1. Ca4Pt (Pm-3m): LDA electronic density of states near the Fermi level (within about 0.2 eV) 0.654 states/eV per atom
2. Y2TeSe (R3m, no. 160): HSE12s electronic density of states near the Fermi level (within about 0.2 eV) 0.118 states/eV per atom
3. φ-AgIn2 (I4/mcm): LDA electronic density of states near the Fermi level (within about 0.2 eV) 0.388 states/eV per atom
4. VWSi2C4 (P3m1, no. 156): SG4 electronic density of states near the Fermi level (within about 0.2 eV) 0.310 states/eV per atom